Computed values

clean (100)-oriented TiN surface, reaction RuCp2 → C10H9Ru* + H* (by C-H scission, with the H going to the surface's N; RuCp2 = bis(cyclopentadienyl)ruthenium), A = 1.16 nm² per cell
functional: rev-vdW-DF2//r2SCAN+rVV10
remark: r2SCAN+rVV10 missed its lab check on barriers
activation energy from the adsorbed state: 1.03 eV
transition-state energy relative to the separated reactants: 0.42 eV

Co(C2H8N2)(OH)(H2O)2⁺ (aq), trigonal bipyramidal, quartet, ligand bound by 2 amine N; ligand, in any protonation state: ethylenediamine
functional: B3LYP-D4/C-PCM with no outer waters
d(O–H) of the most positively charged hydrogen: 0.971 Å
zero-point vibrational energy (ZPVE): 459.8 kJ/mol
coordination number of the Co center: 5

PH2(ads) on CoSi2(111) with Si termination
functional: optB88-vdW//rev-vdW-DF2
remark: the same calculation in rev-vdW-DF2 missed its lab check
formation energy ΔE_f with respect to gaseous PH3 and H2: -0.96 eV

bare W(110) slab, tetraisopropoxohafnium adsorbed on a full inhibitor layer of butanethiol (bound by BuSH → C4H9* + S* + ½ H2; 2.7 per nm²), less one molecule per cell,, A = 1.48 nm² per cell
functional: transition-state theory on optB88-vdW//r2SCAN+rVV10
remark: not checked against measurements; with estimated vibrations
k_B T² d ln k_des/dT for molecular desorption at 250 °C: 2.26 eV
log10 of the molecular desorption rate constant in s⁻¹ at 150 °C: -4.3
log10 of the molecular desorption rate constant in s⁻¹ at 250 °C: 0.9
log10 of the molecular desorption rate constant in s⁻¹ at 350 °C: 4.4

wz-AlN with Sc on 16.7% of all cation sites, ordered into alternate cation layers along c, mechanically free, Al40Sc8N48 cell, homogeneous polarity inversion along the layered hexagonal pathway
functional: LDA
remark: the same calculation in r2SCAN+rVV10 missed its lab check; real films switch at far lower fields
ideal coercive field from the steepest point of the switching energy profile, forward: 18.9 MV/cm
E_c (intrinsic, max. path slope, backward): 18.9 MV/cm

amorphous indium gallium zinc oxide with an atomic ratio of In:Ga:Zn = 2:1:1, O atom (bonded to 2 In and 1 Ga; 3.15 Å from the defect) at interstitial H (charge -1; as a hydroxyl; nearest metals Ga at 2.4 Å, In at 2.7 Å, In at 2.7 Å, In at 2.8 Å and In at 2.8 Å)
functional: LAK on r2SCAN geometries
remark: such values missed their lab check; a learned potential made the glass; metals trap two of the electrons, and in HSE06 such forms are almost never as stable as charge +1
¹⁷O QCC (C_Q): 4.41 MHz

amorphous SiO2 with 4.1 Si-CH3 per nm², C atom (in CH3; bonded to 3 H, and to Si of the surface) of reacted AlMe3 (split into C2H6Al (on O) and CH3 (on Si)), coverage 0.69 per nm²
functional: r2SCAN on r2SCAN+rVV10 geometries
remark: one small patch, and a learned potential made the glass; other products may be lower
ground-state QTAIM charge of C: -0.75 e
Bader atomic charge q(C) in the core-hole final state, hole charge counted: -1.44 e
gain in QTAIM electron population of the adsorbate due to the core hole (exaggerates the charge transfer): 0.22

adsorbed CHC on the Al/Rh-terminated (110) surface of RhAl, in-plane cell area 1.01 nm²
functional: RPBE//rev-vdW-DF2
remark: not checked against measurements; the surface itself rearranges; at best metastable in rev-vdW-DF2
adlayer formation energy per adsorbate at 10.9/nm², with gaseous CH4 and H2 as reference states: 4.97 eV

vapor-phase elimination of atomic Br from ZrClBr2 to give ZrClBr
functional: B2GP-PLYP-D3(BJ)//ωB97X-D3(BJ)
remark: not checked against measurements
BDE at 0 K: 4.65 eV

aluminium nitride, Sr_Al, net charge -1 e
functional: r2SCAN
on-site spring constant k_min of strontium in the most compliant direction: 16.7 eV/Å²
middle eigenvalue of the on-site force-constant matrix of Sr: 17.7 eV/Å²
on-site force constant of Sr along the stiffest direction: 17.7 eV/Å²

cubic ruthenium monoaluminide (Pm-3m, no. 221), free-standing wire, 0.82 nm across and running along [100],, 12 atoms per unit cell, composition Al6Ru6
functional: RPBE on rescaled r2SCAN geometries
remark: functionals differ widely on its moments
electronic density of states at the Fermi energy, N(E_F): 0.920 states/(eV atom)

reaction RuOF4(g) + 3 H2(g) → Ru(s) + H2O(g) + 4 HF(g)
functional: RPBE//rev-vdW-DF2
remark: this method missed its lab check, putting depositions too far uphill
reaction energy (electronic): -4.59 eV
Gibbs free energy of reaction at 200 °C and 1 bar partial pressure of each gas: -5.01 eV
Gibbs free energy of reaction at 300 °C and 1 bar partial pressure of each gas: -5.18 eV
Gibbs free energy of reaction at 400 °C and 1 bar partial pressure of each gas: -5.35 eV

beta-Si3N4 (P63/m), interstitial H next to interstitial O, net spin 1 μB at charge -2 and 0 μB at charge -3, in a metastable form at charge -3
functional: HSE06
remark: one charge is never the lowest (negative U); the pair isn't bound at some charges; such values missed their lab check
Franck–Condon energy E_FC in final charge state -2, from the ground-state geometry of initial charge state -3: 1.97 eV
mean number of phonons emitted (Huang–Rhys factor) on relaxing in charge state -2 from the charge -3 geometry: 41
effective harmonic phonon energy of the q = -2 potential energy curve in the -2/-3 configuration coordinate diagram: 44 meV
effective harmonic phonon energy of the q = -3 potential energy curve in the -2/-3 configuration coordinate diagram: 51 meV
PL band width W(0 K) for hole capture by the -3 state: 0.78 eV

C substituting for N at the 180° domain wall on (21-30) in wurtzite AlN, IDB* inversion boundary, one kink per 2½ unit cells, kink-migration step, biaxial strain of +2% ⊥ P, defect charge q = -1, one defect per 82 Å² of boundary
functional: LDA on r2SCAN+rVV10 geometries
remark: not checked against measurements; uncorrected for its images' field, which can attract the wall
activation energy for the domain wall to step through the defect (easier direction): 0.620 eV
E_b (wall step through the defect, harder direction): 0.620 eV
maximum cumulative energy rise as the domain wall passes the defect, easier direction: 0.804 eV
ΔE_barrier for the DW to pass the defect, overall, harder direction: 0.817 eV

polar orthorhombic HfO2 (space group Pca2₁), (101) layer strained biaxially by -1%, no domain walls, long axis as 1 and polarization direction as 3, fluorite taken as the nonpolar reference
functional: LDA
remark: not checked against measurements
C44: 100 GPa
C55: 108 GPa
C66: 151 GPa

the gas-phase dissociation nBuOH → nPr + CH2OH, parent molecule: 1-butanol
functional: r2SCAN-D4//ωB97X-D3(BJ)
remark: not checked against measurements
BDE at 0 K: 3.25 eV

Rh(111) (clean surface), Cl atom (bonded to Al, and to Rh of the surface) of intact adsorbed AlMeCl2, coverage 1.01 × 10¹⁴ cm⁻²
functional: RPBE ΔSCF on r2SCAN+rVV10 geometries
remark: its lab check passed, but had no case like this
Cl 2p3/2 core-electron binding energy (CEBE) from E_F on a scale anchored to one measured line: 198.58 eV

tetragonal ScCu2 (I4/mmm, no. 139), (110)-oriented single crystal, current in the (110) plane at 90° to [1-10], completely diffuse boundary scattering at the surfaces
functional: r2SCAN + a Boltzmann size-effect model
remark: not checked against measurements; its bulk resistivity comes from a calculation that missed its lab check
295 K resistivity of a square nanowire, 5 nm × 5 nm cross-section: 46.2 micro-ohm cm
295 K resistivity of a square nanowire, 10 nm × 10 nm cross-section: 30.8 micro-ohm cm
295 K resistivity of a square nanowire, 20 nm × 20 nm cross-section: 22.6 micro-ohm cm

amorphous indium gallium zinc oxide with an atomic ratio of In:Ga:Zn = 2:2:1, O atom (of a hydroxyl; neighbours Ga at 1.82 Å (which has 4 O), In at 2.13 Å (6 O); H at 1.010 Å; 1.01 Å from the defect) at interstitial H (charge +1; as a hydroxyl; nearest metals Ga at 2.3 Å, Ga at 2.3 Å, Zn at 2.4 Å, Zn at 2.5 Å and In at 2.6 Å)
functional: r2SCAN with a full core hole
remark: such values missed their lab check; a learned potential made the glass; includes a lasting rearrangement of the glass
O K-edge onset energy relative to that of the same atom in the defect-free cell: 1.01 eV
defect-induced shift of the same atom's O K-edge absorption centroid: 1.10 eV

surface reaction NH3(ads) + Cl(ads) → NH2(ads) + HCl(ads) on Ni/Si-terminated NiSi(111)
functional: optB88-vdW//rev-vdW-DF2
remark: not checked against measurements
energy change of the surface reaction, each species adsorbed on its own: 1.36 eV

decomposition of surface-bound AlH3Br to surface-bound AlH3 and bromine adatom on Mo(110)
functional: optB88-vdW//rev-vdW-DF2
remark: this method puts whole depositions too far uphill; a bond is so stretched that an adsorbate may be little more than its pieces
energy change of the surface reaction, each species adsorbed on its own: -0.36 eV

the reaction NO* → N* + O* on Ru/Si-terminated CsCl-type RuSi(110)
functional: harmonic transition-state theory on RPBE//rev-vdW-DF2
log10 of the forward rate constant in s⁻¹ at 200 °C: 0.8
log10 of the forward rate constant in s⁻¹ at 300 °C: 2.7
log10 of the forward rate constant in s⁻¹ at 400 °C: 4.1
log10 of the backward rate constant in site⁻¹ s⁻¹ at 300 °C and unit coverages: -5.1

hexagonal SrIn3 (P6_3/mmc, no. 194), r2SCAN lattice parameters and atomic positions
functional: LAK
ρ₀λ product along a (constant mean free path approximation): 17.1 ×10⁻¹⁶ Ω m²
ρ₀λ product along c (constant mean free path approximation): 10.1 ×10⁻¹⁶ Ω m²
ρλ product (constant mean free path, from the direction-averaged conductivity): 13.9 ×10⁻¹⁶ Ω m²

V_O with added H near the a-Al2O3/a-InGaZnO4 interface, depth in a-InGaZnO4 = 2.5 Å, relative to interface 2
functional: r2SCAN
remark: one site in one model; a nearby site is lower; a lower state of another sort isn't counted; a lower structure may be missing; the passivant doesn't stay bonded at the defect; binding against interstitial H probably comes from the glass's unlike sites, not an attraction; includes a wider rearrangement of the stack; its depth differs with its charge; not checked against measurements
binding energy of H relative to interstitial H at 4.7 Å into the amorphous InGaZnO4, positive for bound, E_F at the a-InGaZnO4 midgap: 0.53 eV

interstitial H in amorphous In-Ga oxide (In:Ga = 3:1), 180-atom sample no. 1, Fermi level at the conduction band minimum, against ½H2
functional: DD-PBE0
remark: a learned potential made the glass; the activation energy is too high, to judge by measurements
combined formation (lowest) and long-range migration energy, E_f + E_b, in the +1 charge state: 0.22 eV

amorphous solid Ta45Si30N25, quenched from the melt
functional: PBEsol
remark: a learned potential made the glass
minimum N–N interatomic distance: 2.45 Å
min. N-to-Si NN distance: 1.73 Å
min. N-to-Ta NN distance: 1.95 Å
minimum Si–Si interatomic distance: 2.31 Å
min. Si-to-Ta NN distance: 2.47 Å
minimum Ta–Ta interatomic distance: 2.70 Å

isolated Ag⁰–Ta⁰ atom pair, lowest-lying state found, measured from the free-atom dissociation limit
functional: scalar-relativistic MP2
remark: not checked against measurements
interaction energy at a separation of 0.4 Å: 7710.3 eV
interaction energy at a separation of 0.45 Å: 5324.0 eV
interaction energy at a separation of 0.5 Å: 3751.1 eV
interaction energy at a separation of 0.6 Å: 2012.3 eV
interaction energy at a separation of 0.7 Å: 1146.7 eV
interaction energy at a separation of 0.8 Å: 666.2 eV

sinoite (disilicon dinitride oxide), B_Si, charge +1, spin 1, about C1 symmetry, nucleus: B with 1 O at 1.42 Å and 3 N at 1.53 to 1.65 Å, part of the defect, 1.63 Å from the atom with the most spin
functional: DD-PBE0 on HSE06 geometries
a_iso(¹¹B): -16.6 MHz
dipolar hyperfine coupling T of ¹¹B (A∥ = a_iso + 2T): 0.96 MHz
C_Q(¹¹B): -1.14 MHz
Voronoi atomic spin population ρ: -0.024 electrons

Ge(100)-(2×1), with one H on each dimer atom, reaction Ge-H* + SiH4 → Ge-SiH3* + H2, 1.28 nm² cell, gas at 10 Pa
functional: transition-state theory on optB88-vdW//r2SCAN+rVV10
remark: r2SCAN+rVV10 missed its lab check on sticking probabilities; other bonds change too
Arrhenius activation energy referenced to the adsorbed state at 250 °C: 1.54 eV
log10(k/s⁻¹) from the adsorbed state at 250 °C: -3.1
log10 of the rate constant of the reverse reaction in s⁻¹ at 250 °C: -7.6
log10 of the reaction probability per impingement at T = 250 °C: -15.4

dissociative electron attachment to gas-phase TiO(OH) producing TiO⁻ and OH
functional: PBE0-D3(BJ)//ωB97X-D3(BJ)
remark: not checked against measurements
thermochemical threshold at 0 K: 3.41 eV

Cl in place of one Al atom 2.9 Å below the Al-terminated NiAl(100) surface
functional: rev-vdW-DF2
remark: this method missed its lab check on pure metals; run without spin, though it may be magnetic
segregation energy E_seg with respect to the same type of site at a depth of 5.7 Å (negative if this site is favoured): -0.48 eV

orthorhombic LaPd (Cmcm, no. 63), r²SCAN meta-GGA geometry, axes labelled b, c, a from longest to shortest
functional: r2SCAN + Boltzmann transport with a constant relaxation time
remark: this method missed its lab check on Hall coefficients for a constant mean free path
ordinary R_H (B ∥ a, B → 0, 295 K): -1.52 ×10⁻¹⁰ m³/C
ordinary R_H at 295 K (H ∥ b, low-field limit, negative if electron-like): 0.579 ×10⁻¹⁰ m³/C
ordinary Hall resistivity per unit field ρ_H/B at 295 K for weak B along c (negative for electron-like conduction): -0.403 ×10⁻¹⁰ m³/C
295 K ordinary Hall coeff. (low field, avg. over directions, − for electrons, + for holes): -0.448 ×10⁻¹⁰ m³/C